Computed values

Compound	Space group	Case	Method	Remark	Defect formation energy [eV]
L21 CeCu2In	-	neutral Cu-on-Ce antisite, 32-atom cell, from the pure elements	r²SCAN	doubtful: it includes the strain energy of another functional's geometry	1.0
Ge3In2N8Zn3	Pm	neutral nitrogen vacancy defect (VN) (site 2 of 8), 32-atom cell, μi = μi(pure element)	HSE06	doubtful: it includes the strain energy of another functional's geometry	3.2
AlBrI2	Cm	neutral aluminum vacancy defect (VAl), 36-atom cell, μi = μi(pure element)	r²SCAN+D3(BJ)	-	4.4
CuNiSn2	Pmma	neutral nickel vacancy defect (VNi), 32-atom cell, μi = μi(pure element)	PBEsol	-	0.4
BiCa8Sb5	I-4	neutral bismuth antisite on the calcium site (BiCa) (site 2 of 2), 28-atom cell, μi = μi(pure element)	LDA	doubtful: it includes the strain energy of another functional's geometry	1.8
Nb2Pd9Zn	P4/mmm	neutral oxygen in an interstitial position (O_i), 24-atom cell, μi = μi(pure element)	r²SCAN	-	-0.6
MgNiTi	P4/nmm	neutral magnesium antisite on the nickel site (MgNi), 24-atom cell, μi = μi(pure element)	PBEsol	-	1.5
PdSnY	P31m	neutral palladium antisite on the yttrium site (PdY), 27-atom cell, μi = μi(pure element)	r²SCAN+SOC	-	2.7
Pt8PdCu2	P-1	neutral Pd-on-Cu antisite, 33-atom cell, from the pure elements	r²SCAN	-	0.3
Al3Ga4N8Sc	Cm	neutral oxygen in an interstitial position (O_i), 32-atom cell, μi = μi(pure element)	SCAN+rVV10	doubtful: it includes the strain energy of another functional's geometry	0.1
CdPb3SSe3	P1	neutral selenium antisite on the sulfur site (SeS), 32-atom cell, μi = μi(pure element)	r²SCAN	-	0.0
CsMnCl3	Pm-3m	neutral O interstitial, 30-atom cell, from the pure elements	HSE06	doubtful: it includes the strain energy of another functional's geometry	1.3
AgCu4PdSn2	Pm	neutral copper vacancy defect (VCu) (site 3 of 4), 32-atom cell, μi = μi(pure element)	PBEsol	-	0.4
CsGeO6I	P312	neutral Li interstitial, 27-atom cell, from the pure elements	SevenNet-l3i5 (machine-learned potential)	doubtful	-2.9
MgPd4Pt	Cmmm	neutral palladium vacancy defect (VPd) (site 1 of 2), 36-atom cell, μi = μi(pure element)	HSE06	doubtful: it includes the strain energy of another functional's geometry	1.4
Al9InSb10	P1	neutral aluminum vacancy defect (VAl) (site 3 of 9), 40-atom cell, μi = μi(pure element)	PET-OMat-S (machine-learned potential)	-	2.3